Calculated properties

aqueous species Ag(OH)2⁻, linear, singlet by ωB97M-V/SMD//B3LYP-D4 with no outer waters => Ag–OH Wiberg bond index 0.31